Computed values

Formula, Symmetry, Functional, Frequency of the highest optical mode at Γ in the computed cell [cm-1]
RbScGeBr6, "P312, No. 149", DFT-r2SCAN, 251.7